Task: estimate the r²SCAN+D3(BJ) result for HfSeTe [P3m1] (+2% biaxial strain in the (0001) plane).
Answer: average volume per atom 28.9 A^3/atom